{"formula": "WCl5* → WCl4* + Cl* step on Si-terminated t-WSi2(112) at a N(CH3)2 precoverage of 3.2 nm⁻²", "case": "periodic surface cell of 1.24 square nanometres", "xc": "harmonic transition-state theory on RPBE//rev-vdW-DF2", "remark": "only an estimate, as no saddle converged; may be too fast, as any rise to the separated fragments isn't counted; the reactant is unbound in this method, so this means little", "log10 of the forward rate constant in s⁻¹ (200 °C)": 10.6, "log10 of the forward rate constant in s⁻¹ (300 °C)": 10.9, "log10 of the forward rate constant in s⁻¹ (400 °C)": 11.1}
{"formula": "β-Si3N4(0001) functionalized with NH2 at 6.0/nm² and NH at 6.0/nm²", "case": "band of the Si-N stretch of NH2 bonded to Si (one mode per cell) at the reacting site after the step N-H* + SiH3(NiPr2) → N-SiH3* + HNiPr2, slab model with a cell area of 1.5 nm²", "xc": "DFT-PBEsol", "remark": "the product may have lower forms", "mean length of the stretching bonds [Å]": 1.731}
{"formula": "Si-doped AlP (F-43m, 6.25% of Al sites substituted, 1.5×10²¹ cm⁻³)", "case": "periodic charge-neutral doping, pristine r2SCAN lattice constants, SOC not included", "xc": "LAK on r2SCAN geometries", "remark": "not checked against measurements", "shift of the valence band edge on doping (aligned at the host's cores) [eV]": -0.062, "spectral weight kept by the valence band edge [%]": 98, "share of the valence band edge on Si [%]": 0.7, "shift of the conduction band edge on doping (aligned at the host's cores) [eV]": -0.103, "spectral weight kept by the conduction band edge [%]": 97, "share of the conduction band edge on Si [%]": 7.0}
{"formula": "3C-SiC", "sg": "F-43m", "case": "C on Si's site next to interstitial H, 3C polytype, charge 0, C3v symmetry, local vibrational mode: the 3rd highest of 5, mostly of atoms other than the defect's H and C, degenerate, in a phonon gap", "xc": "DFT-r2SCAN", "remark": "its lab check passed, but had no case like this", "harmonic wavenumber [cm-1]": 723}
{"formula": "B-Ta2O5", "case": "palladium at the tantalum position", "xc": "DFT-HSE06", "remark": "less sure for a partly filled d or f shell; a charge may not be stable; the host's gap is unsure", "transition level above valence band (-3/-4) [eV]": 4.37, "transition level below conduction band (-3/-4) [eV]": 0.38}
{"formula": "the reaction HCOOH* → CHOH* + O* on Rh(211) precovered with 5.6 Cl per nm²", "case": "1.07 nm² cell", "xc": "RPBE//rev-vdW-DF2", "remark": "the barrier may be too high, as the path starts above the reactants' lowest state", "reverse activation barrier from the separately adsorbed products [eV]": 0.75, "energy of the transition state relative to the gas-phase reactant [eV]": 2.26, "energy of the transition state less that on the clean surface, both relative to the gas [eV]": 1.49}
{"formula": "amorphous indium gallium oxide with an atomic In:Ga ratio of 1:1", "case": "In atom (bonded to 4 O; to 5 O without the defect; 2.38 Å from the defect) at an O vacancy (charge +2; the missing O was bonded to 3 In and 1 Ga; nearest metals In at 2.4 Å, In at 2.4 Å, Ga at 2.5 Å, In at 2.6 Å and Ga at 3.1 Å)", "xc": "DFT-r2SCAN", "remark": "not checked against measurements; a learned potential made the glass; includes a lasting rearrangement of the glass; without the cell's charged background, about 0.2 eV higher per unit of positive charge; with the core hole its sign may differ", "initial-state In 1s binding-energy shift (relative to its element's mean in the defect-free film) [eV]": -0.27, "initial-state In 1s binding-energy shift (relative to the same atom without the defect) [eV]": 0.40}
{"formula": "amorphous SiO2 with a surface OH density of 4.1 nm⁻²", "case": "reaction O-H* + O-Sn(OH)3* → (O)2Sn(OH)2* + H2O (condensation; following O-H* + SnCl4 → O-SnCl3* + HCl and then O-SnCl3* + H2O → O-SnCl2(OH)* + HCl and then O-SnCl2(OH)* + H2O → O-SnCl(OH)2* + HCl and then O-SnCl(OH)2* + H2O → O-Sn(OH)3* + HCl; the grafted Sn is bonded to one O and one OH of the surface), computational cell spanning 1.45 nm^2", "xc": "r2SCAN+rVV10", "remark": "not checked against measurements; one patch of a glass that a learned potential made", "reaction energy (to the separated products) [eV]": 0.58, "reaction energy (to the adsorbed products, before desorption) [eV]": -0.34, "desorption energy of the gaseous product [eV]": 0.92}
{"formula": "(110) face of bare copper", "case": "ordered monolayer of the amine C18H39N (R-NH2 → RNH2*, R = octadecyl), 5.58 molecules per square nanometre, with 1 in the computational cell", "xc": "BEEF-vdW on rev-vdW-DF2 geometries", "remark": "not checked against measurements", "work function of the uncoated surface [eV]": 4.65}
{"formula": "amorphous indium gallium oxide with an atomic In:Ga ratio of 1:5", "case": "O atom (of a hydroxyl; neighbours Ga at 1.95 Å (which has 4 O), Ga at 2.24 Å (5 O), In at 2.24 Å (6 O); H at 0.995 Å; 0.99 Å from the defect) at interstitial H (charge +1; as a hydroxyl; nearest metals Ga at 2.4 Å, Ga at 2.5 Å, Ga at 2.6 Å, In at 2.8 Å and Ga at 2.8 Å), broadened by 1 eV, energy scale aligned to the experimental peak of ZnO", "xc": "r2SCAN with a full core hole", "remark": "such values missed their lab check; a learned potential made the glass", "onset of the O K-edge absorption (where the cross-section reaches 0.25 Mb) [eV]": 533.82, "centroid of the O K-edge absorption (over 528 to 548 eV) [eV]": 539.88, "peak energy of the O K-edge absorption (1st of 3 peaks) [eV]": 535.1, "peak energy of the O K-edge absorption (2nd of 3 peaks) [eV]": 537.6, "peak energy of the O K-edge absorption (3rd of 3 peaks) [eV]": 541.0}
{"formula": "clean (111) surface of iridium", "case": "Cl atom (bonded to 3 Ir of the surface) of the adsorbed product of the step WCl5 → WCl4* + Cl*, θ = 0.98 nm⁻²", "xc": "r2SCAN ΔSCF on r2SCAN+rVV10 geometries", "remark": "not checked against measurements; the product may have lower forms", "core-level Cl 2p3/2 binding-energy shift (relative to Cl bonded to H in gaseous HCl, after adding the adsorbate-free surface's work function) [eV]": -3.20, "initial-state part of the Cl 2p3/2 shift (relative to Cl bonded to H in gaseous HCl, after adding the adsorbate-free surface's work function) [eV]": 1.64, "final-state (screening) part of the Cl 2p3/2 shift (relative to Cl bonded to H in gaseous HCl, after adding the adsorbate-free surface's work function) [eV]": -4.84}
{"formula": "the gas-phase insertion SiHCl3 + GeH2 → GeH2ClSiHCl2", "xc": "ωB97M-V//ωB97X-D3(BJ)", "remark": "this method missed its lab check on activation energies", "activation enthalpy at 298 K (from separated reactants, singlet path) [kJ/mol]": 10.2}
{"formula": "regular Si-N bond in the near-interface region of Si3N4 on the polar surfaces of Al0.25Ga0.75N", "case": "1.1 Å into the amorphous Si3N4 from interface 2, the N face, (000-1), of Al0.25Ga0.75N against Si3N4, total charge 0, reaction: Si-N + H2O → Si-OH + H-N", "xc": "DFT-r2SCAN", "remark": "one path at one site in one model; the bonds that change differ from those named; an end point may not be fully relaxed; may include a change elsewhere in the stack; more than one step, with one saddle converged; not checked against measurements", "energy of the transition state relative to the neutral site alone and H2O in the gas [eV]": 1.79}
{"formula": "alpha-quartz GeO2", "case": "aluminum at the germanium position paired with nitrogen at the oxygen position, charge +1, C1 symmetry, local vibrational mode: the 5th highest of 5 found about its light atoms, in a phonon gap", "xc": "DFT-r2SCAN", "share of the mode's kinetic energy (on an Al 1.98 Å from the defect's N)": 0.28, "share of the mode's kinetic energy (on the defect's N)": 0.20, "share of the mode's kinetic energy (on an O 1.34 Å from the defect's N)": 0.12, "share of the mode's kinetic energy (on a nearby O)": 0.03, "angle of the motion from the c axis (for the defect's N) [degrees]": 22}
{"formula": "bare m-HfO2(-111)", "case": "band of the Hf-O stretch of O bonded to Hf and Mo (mixed with the Mo-Cl stretch of Cl bonded to Mo; one mode per cell) at the reacting site after the step MoCl5 → MoCl4* + Cl*, slab model with a cell area of 1.3 nm²", "xc": "r2SCAN+rVV10", "remark": "not checked against measurements; the product may have lower forms", "infrared intensity (per cell, field normal to the surface) [km/mol]": 1.1}
{"formula": "beta-Ga2O3", "case": "iron at the gallium position, charge -1, spin 2, on the Ga site with 6 O at a mean 2.00 Å, about Cs symmetry, nucleus: Ga with 6 O at 1.95 to 2.10 Å, 3.11 Å from the atom with the most spin, mean of 2 alike", "xc": "DD-PBE0 on HSE06 geometries", "quadrupole coupling eQVzz/h of ⁶⁹Ga [MHz]": 13.5, "net spin on the atom (in its Voronoi cell) [electrons]": 0.001}